DFT results

We ran RPBE on r2SCAN+rVV10 geometries on single V atom on freestanding 1H-MoTe₂ monolayer with one Te vacancy in the top Te layer (remark: not checked against measurements; the top is a crossing of two electronic states; from below, a trap on the path costs more to leave; assumes that the spin changes freely; leaving the opening costs more) and found that its out-of-plane diffusion barrier across the sheet from the top side, from the landing site is 2.70 eV and its through-sheet diffusion barrier from below, starting at the landing site is 0.36 eV.

When Cd adatom on a free-standing 1T-TiS₂ monolayer containing a single top-layer S vacancy is calculated with RPBE on r2SCAN+rVV10 geometries (remark: not checked against measurements), the out-of-plane diffusion barrier across the sheet from the top side, from the landing site is 2.25 eV and the through-sheet diffusion barrier from below, starting at the landing site is 1.71 eV.

We ran rev-vdW-DF2 on r2SCAN+rVV10 geometries on one Sn atom on free-standing monolayer 1H-MoTe2 with one Te vacancy in the upper face (remark: not checked against measurements; assumes that the spin changes freely) and found that its out-of-plane diffusion barrier across the sheet from the top side, from the landing site is 4.29 eV and its through-sheet diffusion barrier from below, starting at the landing site is 1.77 eV.

We ran RPBE on r2SCAN+rVV10 geometries on Mg single atom on a free-standing 1H-MoTe₂ monolayer with a single O-for-Te substitution in the top Te layer (remark: not checked against measurements) and found that its out-of-plane diffusion barrier across the sheet from the top side, from the landing site is 2.88 eV and its through-sheet diffusion barrier from below, starting at the landing site is 2.17 eV.

When one Si atom on free-standing pristine monolayer 1H-WS2 is calculated with HSE06-D3(BJ) on r2SCAN+rVV10 geometries (remark: r2SCAN+rVV10 missed the one such barrier measured; bonds of the sheet break open; the atom probably desorbs more easily than it passes; assumes that the spin changes freely; partly strain, at r2SCAN+rVV10's lattice constant), the Ea for sheet penetration from the landing site is 2.91 eV.

We ran r2SCAN+rVV10 on one V atom on free-standing monolayer 1T-TiS2 with one S vacancy in the upper face (remark: not checked against measurements; a trap on the path costs more to leave; assumes that the spin changes freely) and found that its out-of-plane diffusion barrier across the sheet from the top side, from the landing site is 1.04 eV and its through-sheet diffusion barrier from below, starting at the landing site is 1.59 eV.

When lone gallium atom on a free-standing one-layer 1T-HfSe₂ membrane with two Se vacancies, one in each face and as near each other as possible is calculated with HSE06+rVV10 on r2SCAN+rVV10 geometries (remark: not checked against measurements; may not be converged; the empty opening is metastable; assumes that the spin changes freely; leaving the opening costs more), the barrier to cross the sheet from its landing position is 0.09 eV.

We ran r2SCAN+rVV10 on one Cd atom on suspended single-layer 1H-WSe₂ with a vacancy cluster of one W plus three nearest-neighbour Se atoms, cut from the top face (remark: not checked against measurements; leaving the opening costs more) and found that its out-of-plane diffusion barrier across the sheet from the top side, from the landing site is 0.43 eV and its through-sheet diffusion barrier from below, starting at the landing site is 0.29 eV.

When one P atom on a suspended h-BN monolayer with a V_B whose 3 rim atoms are O-substituted is calculated with r2SCAN+rVV10 (remark: r2SCAN+rVV10 missed the one such barrier measured; bonds of the sheet break open; the atom probably desorbs more easily than it passes; assumes that the spin changes freely), the Ea for sheet penetration from the landing site is 2.33 eV.

When one Cs atom on suspended single-layer 1H-MoSe₂ with a vacancy cluster of one Mo plus three nearest-neighbour Se atoms, cut from the top face is calculated with r2SCAN+rVV10 (remark: not checked against measurements), the out-of-plane diffusion barrier across the sheet from the top side, from the landing site is 4.12 eV and the through-sheet diffusion barrier from below, starting at the landing site is 4.12 eV.

We ran RPBE on r2SCAN+rVV10 geometries on one Re atom on free-standing monolayer 1H-WSe2 with one Se vacancy in the upper face (remark: not checked against measurements; from below, a trap on the path costs more to leave; assumes that the spin changes freely; leaving the opening costs more) and found that its out-of-plane diffusion barrier across the sheet from the top side, from the landing site is 2.48 eV and its through-sheet diffusion barrier from below, starting at the landing site is 0.96 eV.

When one Pb atom on suspended single-layer 1H-MoSe₂ with a vacancy cluster of one Mo plus three nearest-neighbour Se atoms, cut from the top face is calculated with r2SCAN+rVV10 (remark: not checked against measurements; assumes that the spin changes freely; leaving the opening costs more), the out-of-plane diffusion barrier across the sheet from the top side, from the landing site is 1.15 eV and the through-sheet diffusion barrier from below, starting at the landing site is 1.13 eV.

When one N atom on free-standing monolayer h-BN with a four-atom hole (one B and its three neighbours) is calculated with HSE06-D3(BJ) on r2SCAN+rVV10 geometries (remark: r2SCAN+rVV10 missed the one such barrier measured; bonds of the sheet break open; only between two bound sites, not for getting free; leaving the opening costs more; changing places with one of the sheet's atoms may be far easier; partly strain, at r2SCAN+rVV10's lattice constant), the Ea for sheet penetration from the landing site is 0.00 eV.

We ran HSE06+rVV10 on r2SCAN+rVV10 geometries on one Sc atom on suspended single-layer 1H-WS₂ with a vacancy cluster of one W plus three nearest-neighbour S atoms, cut from the top face (remark: not checked against measurements; leaving the opening costs more) and found that its out-of-plane diffusion barrier across the sheet from the top side, from the landing site is 0.26 eV and its through-sheet diffusion barrier from below, starting at the landing site is 0.06 eV.

When lone niobium atom on a free-standing one-layer 1T-PtSe₂ membrane with two Se vacancies, one in each face and as near each other as possible is calculated with HSE06+rVV10 on r2SCAN+rVV10 geometries (remark: not checked against measurements; may not be converged; a trap on the path costs more to leave), the barrier to cross the sheet from its landing position is 0.94 eV.

When one Mg atom on free-standing monolayer 1H-MoSe2 with O in place of one Se of the upper face is calculated with HSE06+rVV10 on r2SCAN+rVV10 geometries (remark: not checked against measurements), the out-of-plane diffusion barrier across the sheet from the top side, from the landing site is 3.65 eV and the through-sheet diffusion barrier from below, starting at the landing site is 2.91 eV.

When one Re adatom on free-standing monolayer 1H-MoS₂ carrying a columnar O double substitution of S is calculated with r2SCAN+rVV10 (remark: not checked against measurements; a trap on the path costs more to leave), the barrier to cross the sheet from its landing position is 1.81 eV.

When one Cs adatom on free-standing monolayer 1H-MoS₂ with one Mo replaced by Re is calculated with RPBE on r2SCAN+rVV10 geometries (remark: not checked against measurements; assumes that the spin changes freely), the barrier to cross the sheet from its landing position is 13.59 eV and the energy barrier for passing through the monolayer from its lowest-energy site is 13.63 eV.

When Sr single atom + 21.8° 5/7 tilt GB (N-N bonds) in free-standing h-BN monolayer is calculated with r2SCAN+rVV10 (remark: not checked against measurements), the out-of-plane diffusion barrier across the sheet from the top side, from the landing site is 4.59 eV and the through-sheet diffusion barrier from below, starting at the landing site is 5.33 eV.

When one Ca atom on free-standing monolayer 1T-HfSe2 with one Se vacancy in the upper face is calculated with HSE06+rVV10 on r2SCAN+rVV10 geometries (remark: not checked against measurements; may not be converged), the out-of-plane diffusion barrier across the sheet from the top side, from the landing site is 3.29 eV and the through-sheet diffusion barrier from below, starting at the landing site is 2.80 eV.

When lone lead atom on a free-standing one-layer 1T-HfS₂ membrane with two S vacancies, one in each face and as near each other as possible is calculated with rev-vdW-DF2 on r2SCAN+rVV10 geometries (remark: not checked against measurements; assumes that the spin changes freely), the barrier to cross the sheet from its landing position is 1.31 eV.

We ran RPBE on r2SCAN+rVV10 geometries on Zr adatom on a free-standing 1T-PtS₂ monolayer containing a single top-layer S vacancy (remark: not checked against measurements; a trap on the path costs more to leave; from below, a trap on the path costs more to leave; assumes that the spin changes freely) and found that its out-of-plane diffusion barrier across the sheet from the top side, from the landing site is 2.37 eV and its through-sheet diffusion barrier from below, starting at the landing site is 0.19 eV.

When one Hf atom on free-standing monolayer 1H-MoTe2 with two Te vacancies, one in each face and as close as they can be is calculated with r2SCAN+rVV10 (remark: not checked against measurements; the saddle is unconfirmed; a trap on the path costs more to leave; leaving the opening costs more), the barrier to cross the sheet from its landing position is 0.81 eV.

When Zr adatom on a free-standing InSe monolayer containing a single top-layer Se vacancy is calculated with HSE06+rVV10 on r2SCAN+rVV10 geometries (remark: not checked against measurements; from below, a trap on the path costs more to leave; leaving the opening costs more), the out-of-plane diffusion barrier across the sheet from the top side, from the landing site is 0.77 eV and the through-sheet diffusion barrier from below, starting at the landing site is 0.56 eV.